Calculated properties

compound	symmetry	case	method	remark	result
SrCa2Zn2Ga2 intermetallic	R-3m	neutral Ga(i) defect, 28-atom supercell, referenced to the pure elements	BLYP	doubtful: it includes the strain energy of another functional's geometry	E_f 0.00 eV
Y3Ga intermetallic	Cmmm	-	GGA-PBEsol	-	density of states within about 0.4 eV of the Fermi energy 1.136 states/eV per atom; Hill-averaged shear modulus GH 28.05 GPa; isotropic Young's modulus in the Voigt–Reuss–Hill (VRH) scheme 70.90 GPa; Voigt-Reuss-Hill Poisson ratio ν_VRH 0.264; polycrystalline longitudinal sound velocity 4.091 km/s; transverse wave speed cT in a polycrystalline solid 2.317 km/s
Sc2Au4ZnGa intermetallic	R-3m	(10-10) face, slab thickness = 5.3 Å	r2SCAN+SOC	doubtful: it includes the strain energy of another functional's geometry	specific surface energy 0.94 J/m^2
Mo2S3Te	-	V substituting for Mo (next to 4 S and 2 Te) in a sheet, 1 in 12	r²SCAN	-	total magnetization of the cell 1 μ_B; maximum spin magnetic moment on a single atom 0.359 μ_B
Mg5HfAu6 intermetallic	C2/m	(100) face, slab thickness = 13.9 Å	HSE	doubtful: it includes the strain energy of another functional's geometry	specific surface energy 0.84 J/m^2
Au6CuAgSn6 intermetallic	R3	-	r²SCAN	-	mean atomic volume 22.8 Å3/atom
PdNiCu2	R-3m	(11-20) surface, 3.9 Å film	PBEsol+SOC	-	WF 4.68 eV
In2Ga6Se7S	Cm	2D sheet, 2 layers thick	vdW-DF3-opt1	doubtful	conduction band minimum below the vacuum level 4.36 eV
LaBiO3	P21/c	-	GGA-PBEsol	-	cell parameter a 6.964 angstrom; lattice constant b 6.327 angstrom; unit cell dimension c 7.711 angstrom; density ρ 7.838 g cm⁻³; average nearest-neighbor distance 2.247 angstrom; lattice angle β of the conventional cell 99.08 deg
HCuTlSeO5	P21/m	-	DFT-LDA	not the ground state	maximum spin magnetic moment on a single atom 0.001 μ_B
SrCa3Rh intermetallic	R-3m	Zr(Ca) defect, 1 in every 21 substituted	r2SCAN+D3(BJ)-ATM	doubtful: it includes the strain energy of another functional's geometry	ΔE_sub 0.45 eV
Ba3Sc2Bi4 intermetallic	C2/m	(010) face, slab thickness = 9.9 Å	r²SCAN	-	IP 3.62 eV
Sc4IrAg3 intermetallic	R-3m	neutral V(Ag) defect (next to 3 Ag, 3 Ir and 8 Sc), 32-atom supercell, referenced to the pure elements	r²SCAN	-	E_f 0.80 eV
Fe3Sn intermetallic	Pm-3m	(111) face, slab thickness = 4.3 Å	PBEsol+SOC	-	specific surface energy 1.44 J/m^2
lithium rhenium bromide (Li2ReBr6)	P-31m	-	DFT-LDA	not the ground state; doubtful: it includes the strain energy of another functional's geometry	enthalpy of formation -1.10 eV/atom
UPtIn intermetallic	P-62m	(10-10) face, slab thickness = 12.6 Å	DFT-LDA	doubtful	WF 3.57 eV
Lu4NiGa12	Im-3m	Hf substituting for Lu, 1 in 8	HSE	doubtful	ΔE_sub 0.91 eV
Ni3Cu2Al5 intermetallic	Cmmm	(100) face, slab thickness = 8.1 Å	GGA-PBEsol	-	density of states within about 0.2 eV of the Fermi energy 0.474 states/eV per atom
InAl2As2Sb	Cm	-	GGA-PBEsol	doubtful: it relaxed to a cell whose proportions differ from the given one's by over 8%	mean atomic volume 26.4 Å3/atom
BeZnS2	-	(010) film, about 7 Å thick ({110} on the underlying cubic axes)	GGA-PBEsol	-	cell parameter a 6.274 angstrom; lattice constant b 11.91 angstrom; average nearest-neighbor distance 2.106 angstrom; z_max − z_min of the atomic positions 5.845 angstrom
lanthanum zirconium silicide (LaZrSi)	P4/nmm	(100) face, slab thickness = 8.5 Å	r²SCAN	-	average nearest-neighbor distance 2.866 angstrom; film thickness measured between the outermost atomic centers 6.598 angstrom; minimum distance between any two atoms 2.724 angstrom
MnS2	R-3m	sheet, 2 layers	rVV10	-	magnetic moment 0.98 μB/atom
Hf3Zn3N	Fd-3m	Ga substituting for Zn (12-fold site), 1 in 12	OFR2	doubtful: it includes the strain energy of another functional's geometry	ΔE_sub -0.31 eV
CrMn2Ga intermetallic	P4/mmm	-	GGA-PBEsol	doubtful	density of states within about 0.2 eV of the Fermi energy 0.963 states/eV per atom; ⟨vF⟩ 1.882 10⁵ m/s; degree of spin polarisation around EF -63.76 %; Hill-averaged shear modulus GH 97.55 GPa; isotropic Young's modulus in the Voigt–Reuss–Hill (VRH) scheme 256.1 GPa; elastic stiffness c11 354.9 GPa
titanium telluride (Ti5Te)	Cmmm	-	GGA-PBEsol	-	mean atomic volume 17.1 Å3/atom
Hf3TiS6Se2	Cm	-	PET-OMat-S+D3(BJ) (machine-learned potential)	-	mean atomic volume 21.5 Å3/atom
BiNO4	Aem2	-	MACE-MPA-0+D3(BJ) (machine-learned potential)	without LO-TO splitting	highest Γ-point phonon frequency 1591 cm-1
MoPd12Sn3	P4/mmm	neutral Sn vacancy (site 1 of 2), 32-atom cell	GGA-PBEsol	-	density of states within about 0.4 eV of the Fermi energy 0.607 states/eV per atom; degree of spin polarisation around EF 9.25 %; total magnetization of the cell 1.533 μ_B; maximum spin magnetic moment on a single atom 0.586 μ_B
epsilon-MoO3	-	Y(Mo) defect, 1 in every 8 substituted	r2SCAN+rVV10	-	total magnetization of the cell 3 μ_B; maximum spin magnetic moment on a single atom 1.554 μ_B
calcium titanium palladium antimonide (Ca2TiPd3Sb4)	C222	-	r²SCAN	-	density of states within about 0.4 eV of the Fermi energy 0.380 states/eV per atom; degree of spin polarisation around EF 23.75 %; maximum spin magnetic moment on a single atom 0.530 μ_B
A15 Nb3Sn	-	-	PBEsol+DMFT	-	maximum dynamically screened moment of a d shell in the paramagnetic state 0.176 μ_B; maximum short-time (τ = 0) d-shell moment 1.746 μ_B; mass enhancement m*/m 1.129
indium gallium telluride (In2GaTe3)	C2/m	-	AM05	doubtful: it includes the strain energy of another functional's geometry	enthalpy of formation -0.24 eV/atom